{"formula": "Sc4Sb4Se3S", "sg": "I4mm, no. 107", "xc": "r²SCAN-L", "remark": "doubtful: it includes the strain energy of another functional's geometry", "formation enthalpy [eV per atom]": -1.12}
{"formula": "Cs4Na4Tl4Bi3Sb", "sg": "R3m, no. 160", "xc": "DFT-r2SCAN", "formation enthalpy [eV per atom]": -0.40}
{"formula": "WReS2Te2", "sg": "Cm", "xc": "PET-OMat-S (machine-learned potential)", "remark": "doubtful: it includes the strain energy of another functional's geometry", "formation enthalpy [eV per atom]": -0.29}
{"formula": "Pb4SnTe5", "sg": "Immm, no. 71", "xc": "r²SCAN+SOC", "remark": "doubtful: it includes the strain energy of another functional's geometry", "formation enthalpy [eV per atom]": -0.38}
{"formula": "NbMo2Se4Te2", "sg": "Cm, no. 8", "xc": "PET-OMAD-S (machine-learned potential)", "remark": "doubtful: it includes the strain energy of another functional's geometry", "formation enthalpy [eV per atom]": -0.62}
{"formula": "BaIr", "sg": "R-3m, no. 166", "xc": "PET-OMat-S (machine-learned potential)", "formation enthalpy [eV per atom]": -0.22}
{"formula": "Hf4NiSn", "sg": "P4/mcc", "xc": "SevenNet-0 (machine-learned potential)", "formation enthalpy [eV per atom]": -0.30}
{"formula": "Mg3Ge2", "sg": "P4_32_12, no. 96", "xc": "rMS-RPBEl", "remark": "doubtful: it includes the strain energy of another functional's geometry", "formation enthalpy [eV per atom]": -0.14}
{"formula": "NbMo2S2Se4", "sg": "Cm, no. 8", "xc": "MACE-MPA-0 (machine-learned potential)", "remark": "doubtful: it includes the strain energy of another functional's geometry", "formation enthalpy [eV per atom]": -0.78}
{"formula": "FePt3Ga", "sg": "C2/c, no. 15", "xc": "SevenNet-0 (machine-learned potential)", "formation enthalpy [eV per atom]": -0.41}
{"formula": "FePt6", "sg": "Immm, no. 71", "xc": "MS-PBEl", "remark": "doubtful: it includes the strain energy of another functional's geometry", "formation enthalpy [eV per atom]": -0.13}
{"formula": "Ni2In3Au5Ag2", "sg": "Imm2, no. 44", "xc": "PET-OMat-S (machine-learned potential)", "formation enthalpy [eV per atom]": -0.09}
{"formula": "CaRhIrSn2", "sg": "P4/nmm, no. 129", "xc": "DFT-r2SCAN", "formation enthalpy [eV per atom]": -0.60}
{"formula": "Sc2Cr2CSi2", "sg": "C2/m, no. 12", "xc": "DFT-PBEsol", "formation enthalpy [eV per atom]": -0.63}
{"formula": "Ti4SiC2", "sg": "Cmcm, no. 63", "xc": "vdW-DF3-opt2", "remark": "doubtful: it includes the strain energy of another functional's geometry", "formation enthalpy [eV per atom]": -0.86}
{"formula": "HgSe", "sg": "Pmn2_1, no. 31", "measured": "HgSe (sphalerite, F-43m): formation enthalpy -0.304 eV/atom", "xc": "PBEsol+D3(BJ)", "remark": "doubtful: it includes the strain energy of another functional's geometry", "formation enthalpy [eV per atom]": -0.05}
{"formula": "Heusler ZrCu2In", "xc": "DFT-r2SCAN", "formation enthalpy [eV per atom]": -0.28}
{"formula": "TiNb2Mo5", "sg": "I4/mmm, no. 139", "xc": "vdW-DF3-opt1", "remark": "doubtful: it includes the strain energy of another functional's geometry", "formation enthalpy [eV per atom]": -0.12}
{"formula": "Y2Al", "sg": "Pnma, no. 62", "xc": "PET-OMat-S (machine-learned potential)", "formation enthalpy [eV per atom]": -0.32}
{"formula": "CsRbNaAs", "sg": "P6_3mc, no. 186", "xc": "DFT-HSE06", "formation enthalpy [eV per atom]": -0.36}
{"formula": "WAs", "sg": "Cmcm", "xc": "TPSS", "remark": "doubtful: it includes the strain energy of another functional's geometry", "formation enthalpy [eV per atom]": 0.18}
{"formula": "Ti2Pd2InBi", "sg": "I-42d, no. 122", "xc": "SevenNet-0+D3(BJ) (machine-learned potential)", "formation enthalpy [eV per atom]": -0.38}
{"formula": "SnGeSb4Te8", "sg": "Pm, no. 6", "xc": "r²SCAN+D3(BJ)", "remark": "doubtful: it includes the strain energy of another functional's geometry", "formation enthalpy [eV per atom]": -0.11}
{"formula": "MgLa2Y", "sg": "P4mm", "xc": "MS-B86bl", "remark": "doubtful: it includes the strain energy of another functional's geometry", "formation enthalpy [eV per atom]": -0.04}